Σ9 (552)/(-1-12) asymmetrical [1-10] tilt grain boundary in fcc rhodium; r²SCAN; closest Rh-Rh approach: 2.38 Å